Simulation summary

formula; space group; system; theory; remark; result
Si-doped monoclinic HfO2 (P21/c) with 6.25% of cation sites substituted; -; clamped to the polar phase's (001) plane at -2% biaxial strain, in its own lowest orientation, one quasi-random Hf30Si2O64 cell; r²SCAN+rVV10; -; "lattice angle β 97.7 degrees; V/N_cation 33.22 Å3; average in-plane stress (positive = tensile, negative = compressive) -5.3 GPa"
InGaZnO4; P2/m; Li on Zn's site next to interstitial H, with its cations ordered, net spin 1 μB at charge +1 and 0 μB at charge 0; HSE06; -; "(+/0) thermodynamic transition level above the valence band edge 0.17 eV; (+/0) thermodynamic transition level below the conduction band edge 2.85 eV"
an O vacancy in amorphous In-Ga-Zn oxide (In:Ga:Zn = 2:1:2); -; 161-atom sample no. 7; HISS + transition-state theory with r²SCAN prefactors; "a learned potential made the glass; not checked against measurements; the highest saddle's energy is only estimated"; "activation energy for defect diffusion (charge +2, 100–400 °C) 1.67 eV; log10 of the diffusion pre-exponential factor D0 in cm²/s, charge state +2, 100 to 400 °C 0.2"
a-In–Ga–Zn–O with cation ratio In:Ga:Zn = 2:1:3; -; O atom (bonded to 1 In and 3 Zn at 1.92 to 2.18 Å), defect-free, quenched sample 2; HSE06 on r²SCAN geometries; "such values missed their lab check; a learned potential made the glass; the sign means little, as η is near 1"; nuclear quadrupole coupling constant C_Q of ¹⁷O 3.21 MHz
product complex of the gas-phase ligand exchange Al(CH3)2Cl + AlCl3 → Al(CH3)Cl2 + Al(CH3)Cl2; -; singlet; ωB97X-D3(BJ); -; "distance between the Al and C atoms that become bonded in the reaction 1.92 Å; Mayer bond order of the Al–C bond formed in the reaction 1.17"
Cu(111) (clean); -; "band of the antisymmetric C-H stretch of CH3 bonded to C (the higher in wavenumber of 2 such; one mode per cell) at the reacting site after the step EtSH → SEt* + H* (EtSH dissociates at a bond to H), 0.9 nm² cell"; r²SCAN+rVV10; the product may have lower forms; "average length of the bonds undergoing the stretching vibration 1.093 Å; k∥ (Cartesian, interatomic, along the bond) 29.9 eV/Å²"
zinc monoxide; -; substitutional Pd impurity at the Zn site (Pd_Zn), net spin 3 μB at charge +1 and 2 μB at charge 0; DD-r²SCAN; such values missed their lab check; "relaxation energy in charge state +1, from the equilibrium geometry of charge state 0 0.79 eV; Huang–Rhys factor in charge state +1, starting from the geometry of charge state 0 25; effective vibrational energy ħΩ of the charge +1 state along the +1/0 configuration coordinate 26 meV; relaxation energy in charge state 0, from the equilibrium geometry of charge state +1 0.86 eV; Huang–Rhys factor in charge state 0, starting from the geometry of charge state +1 27; effective vibrational energy ħΩ of the charge 0 state along the +1/0 configuration coordinate 27 meV"
a 5-layer stack of BN in Ab Bc Ab Ba Cb stacking; -; sites lettered from the bottom, anions in capitals; rev-vdW-DF2 with spin-orbit coupling; not checked against measurements; "absolute K-point VBM position (referenced to the vacuum above) -6.038 eV; layer-projected weight of the valence band maximum (VBM) on layer 1 from the bottom 0.00 %; layer-projected weight of the valence band maximum (VBM) on layer 2 from the bottom 0.00 %; layer-projected weight of the valence band maximum (VBM) on layer 3 from the bottom 0.00 %; layer-projected weight of the valence band maximum (VBM) on layer 4 from the bottom 0.00 %; layer-projected weight of the valence band maximum (VBM) on layer 5 from the bottom 100 %"